Crystal & Symmetry & Case & experiment & Method & Remark & Result \\
\hline
W₃Si₂ & P4/mbm & - & - & SG4 & - & stiffness matrix element C33 339.0 GPa; stiffness matrix element C44 168.6 GPa; ν (Hill average) 0.350; longitudinal wave velocity of the polycrystalline aggregate 5.241 km s⁻¹; aggregate shear-wave velocity VS 2.515 km s⁻¹; θD from elastic constants 347.7 K \\
TaGe & F4̄3m & - & - & DFT (r2SCAN) & - & theoretical density 8.570 g cm⁻³; mean NN distance 2.518 Å; lattice parameter a 5.814 Å; minimum distance from Ta to any other atom 2.518 Å \\
SrMnP & P4/nmm & at 4.5 GPa & - & DFT (r2SCAN) & - & density of states within about 0.2 eV of the Fermi energy 0.371 states/eV per atom; spin polarization near EF -45.07 %; largest atomic spin magnetic moment 2.062 Bohr magnetons; mL (most magnetic element) 0.021 Bohr magnetons \\
anti-rutile Ti₂N & - & +1.2% biaxial strain in the (110) plane & - & r2SCAN+rVV10 & - & density of states within about 0.2 eV of the Fermi energy 0.467 states/eV per atom \\
TiHfYKO₆ & F4̄3m & at 4 GPa & - & DFT (r2SCAN) & doubtful & hole conductivity effective mass (directional harmonic mean) 1.213 m0 \\
CoVSi & F4̄3m & - & - & DFT (r2SCAN) & - & average electron effective mass 0.38 m0 \\
SnV₆Ge & Pm3̄ & - & - & DFT (PBEsol) & - & formation energy -0.24 eV per atom \\
NbTi₃C₃ & Cmcm & - & - & DFT (PBEsol) & - & V/N 11.4 Å^3/atom \\
ZrSnSe2Te2 & P-3m1 & on the lattice of ZrPtSe2Te2 & - & v2-sregTM & - & density of states within about 0.2 eV of the Fermi energy 0.210 states/eV per atom \\
In₃Ni₂Mn & P4/mmm & - & - & DFT (r2SCAN) & - & density of states within about 0.4 eV of the Fermi energy 0.481 states/eV per atom; largest atomic spin magnetic moment 3.805 Bohr magnetons \\
Pt3Te2 & Cmcm & - & - & PET-OMat-S (machine-learned potential) & - & V/N 20.6 Å^3/atom \\
TiMgO₃ & Cmcm & on the lattice of MgSiO3 & unstrained TiMgO3 (geikielite, R-3): band gap = 3.7 eV & DD-RSH-CAM & - & calculated Eg (direct) 4.392 eV \\
HfIn₂MgO₆ & R3̄ & -1.5% uniaxial strain along [1-100] & - & DFT (PBEsol) & - & ΔE vs. the undeformed cell 1.882 meV per atom; uniaxial tensile stress (negative in compression) -3.095 GPa \\
MoW & Cmm2 & +2% biaxial strain in the (001) plane & - & DFT (PBEsol) & - & V/N 15.9 Å^3/atom \\
Ag₃AuCa & I4mm & - & - & MACE-MPA-0 (machine-learned potential) & - & lowest zone-center optical phonon frequency (negative if imaginary) 61.78 1/cm \\
SiSn & P6₃mc & +3% biaxial strain in the (0001) plane, other dimensions held & - & DFT (r2SCAN) & doubtful: the gap is so narrow that the bands may be crossed or inverted & calculated Eg (direct) 0.043 eV \\
Zn₄HgCd₃Se₈ & R3m & - & - & hybrid DFT (HSE06) & - & formation energy -0.73 eV per atom \\
BaZnSi & P63/mmc & - & - & hybrid DFT (HSE06) & doubtful: it includes the strain energy of another functional's geometry & formation energy -0.41 eV per atom \\
CuAgCs₂Br₆ & I4/mmm & +3% biaxial strain in the (001) plane & - & hybrid DFT (HSE06) & doubtful & calculated Eg (direct) 0.592 eV \\
CoPtNiGa & P4/nmm & - & - & PBEsol+SOC & - & density of states within about 0.2 eV of the Fermi energy 0.976 states/eV per atom; largest atomic spin magnetic moment 1.156 Bohr magnetons; maximum absolute local orbital moment 0.059 Bohr magnetons \\
Pb₂Al₄CoGd₂ & I4/mmm & - & - & DFT (PBEsol) & - & net magnetization 1.55 Bohr magnetons per atom \\
Al₃Rh & P6₃/mmc & - & - & DFT (LDA) & - & formation energy -0.65 eV per atom \\
Mn₆Mo₂VSi₃ & C2/m & - & - & DFT (r2SCAN) & - & density of states within about 0.4 eV of the Fermi energy 0.692 states/eV per atom \\
Sn₂Zr₂S₅Se₃ & P3m1 & at 2 GPa & - & HSE06+D3 & - & calculated energy band gap 1.17 eV \\